2H-MoTe2 (space group P63/mmc) with Nb replacing 4.17% of the Mo atoms (5.4×10²⁰ cm⁻³), layered bulk, neutral dopants in a periodic supercell, undoped r2SCAN+rVV10 lattice parameters, without SOC by LAK on r2SCAN+rVV10 geometries (remark: the same calculation in HSE06 missed its lab check) => theoretical band-gap change ΔE_g for jellium hole doping of the pure host to the same carrier concentration -0.001 eV